ZrFe3 (P3m1) by r²SCAN => K0 143 GPa